Task: estimate the HISS result for a V_As–N complex near the interface of Al₂O₃ with Ga-terminated GaAs(001) (1.7 Å inside GaAs from interface 1, the cation-terminated top GaAs (001) surface capped by Al₂O₃) (remark: one site in one model; includes a wider rearrangement of the stack; not checked against measurements).
Answer: energy released on binding a free N atom, with the defect in charge state -1 both before and after 5.35 eV

Q: What does HISS give for an O vacancy with added N near the interface of amorphous Al2O3 on amorphous InGaZnO4 (2.0 Å into the amorphous Al2O3 from interface 2) (remark: one site in one model; a lower structure may be missing; the passivant doesn't stay bonded at the defect; includes a wider rearrangement of the stack; an unsure charge correction; not checked against measurements)?
A: The energy required to remove the N atom to a free atom, with the Fermi level at the VBM of amorphous InGaZnO₄ is 6.71 eV.

Q: What does HSE give for an N-decorated O vacancy near the interface of Al₂O₃ with 4H-SiC(0001) (0.8 Å into a-Al₂O₃ from interface 1 (a-Al₂O₃ on Si-face (0001) 4H-SiC)) (remark: one site in one model; a lower structure may be missing; not checked against measurements)?
A: The binding energy relative to an isolated N atom (positive if bound) with the Fermi level at the 4H-SiC valence band maximum is 3.44 eV.

Q: What does r²SCAN give for an O vacancy–N complex near the amorphous Al₂O₃/bixbyite In₂O₃(001) interface (at a depth of 2.4 Å from interface 1 in bixbyite In₂O₃) (remark: one site in one model; includes a wider rearrangement of the stack; not checked against measurements)?
A: The energy released on binding a free N atom, with the defect in charge state +2 both before and after is 1.39 eV.